Computed values

Calculations on tetragonal HfZr₆N₇ (I4/mmm, #139) with DFT-r2SCAN yield an E_form of -1.94 eV/atom. Calculations on orthorhombic PbSn₃Te₃Se (Amm2, #38) with DFT-PBEsol yield an E_form of -0.34 eV/atom. Calculations on trigonal ordered Hg₀.₂₅Zn₀.₇₅S₀.₇₅Se₀.₂₅ (P3m1, #156) with DFT-PBEsol yield an E_form of -0.61 eV/atom. With DFT-r2SCAN, we obtain for orthorhombic In₈Bi₇P (Imm2, #44) an E_form of -0.02 eV/atom.